formula, space group, system, method, remark, specific surface energy [J/m2]
Ta3Mo4, R-3m, "(0001) surface, 13.0 Å film", HISS, doubtful: it includes the strain energy of another functional's geometry, 4.11
(100) Mo3Hf2Ge4 surface, P21/c, 12.8 Å thick, HSE06, doubtful: it includes the strain energy of another functional's geometry, 1.68
ZrAuGe2, P4/nmm, "(101) surface, 14.4 Å film", PET-OMAD-S (machine-learned potential), -, 1.38
(100) Zn2SrGe2 surface, P4/nmm, 6.5 Å thick, PBEsol, -, 0.86
Sc2HfB6, P6/mmm, "(10-10) surface, 18.8 Å film", r2SCAN, -, 3.14
(010) BiPd4As3 surface, Imm2, 6.0 Å thick, HSE06, doubtful: it includes the strain energy of another functional's geometry, 1.03
Ta3O7F, Cmmm, "(010) surface, 10.7 Å film", SevenNet-l3i5+D3(BJ) (machine-learned potential), -, 1.36
(010) Rh3Fe2Cr surface, Cmmm, 16.8 Å thick, r2SCAN, doubtful: it includes the strain energy of another functional's geometry, 1.81
(001) Mo2Nb surface, I4/mmm, 9.5 Å thick, LDA, doubtful: it includes the strain energy of another functional's geometry, 4.09
(010) V2MgSe4 surface, C2/m, 5.1 Å thick, PET-OMat-S (machine-learned potential), -, 0.44
(100) Cu2MoTi5 surface, I4/mmm, 6.7 Å thick, EAM (force field), -, 1.56
(110) NiCo2Fe surface, P4mm, 7.0 Å thick, PBEsol, -, 2.88
(11-20) Al3InP2As2 surface, R3m, 4.0 Å thick, PBEsol, -, 0.66
(11-20) CoLiRb2Cl6 surface, P-3m1, 13.7 Å thick, HSE06, -, 0.17
(100) CuPd2La2 surface, Immm, 4.5 Å thick, PBEsol, -, 1.15
(010) CrCoP2 surface, P21/m, 7.7 Å thick, LDA, doubtful: it includes the strain energy of another functional's geometry, 2.56
(10-10) Al3AuLa3Si2 surface, P-62m, 12.5 Å thick, r²SCAN+SOC, doubtful: it includes the strain energy of another functional's geometry, 0.89
(0001) CuPd3 surface, P63/mmc, 11.1 Å thick, MEAM (force field), -, 1.34
(10-10) ZnMg5 surface, R32, 4.6 Å thick, HISS, doubtful: it includes the strain energy of another functional's geometry, 0.81
(001) Rh8ZrSb2 surface, Immm, 18.2 Å thick, PET-OMAD-S (machine-learned potential), -, 1.84
(0001) Ir3Sc4 surface, R-3m, 7.3 Å thick, PBEsol, -, 1.17
(10-10) SnAs surface, P63/mmc, 13.7 Å thick, r²SCAN+D3(BJ), -, 0.70
(101) Y2Ba3O6 surface, I4/mmm, 12.8 Å thick, r2SCAN, -, 0.66
ScCo6Ge4Si2, P6/mmm, "(10-11) surface, 3.7 Å film", HSE06, doubtful: it includes the strain energy of another functional's geometry, 1.88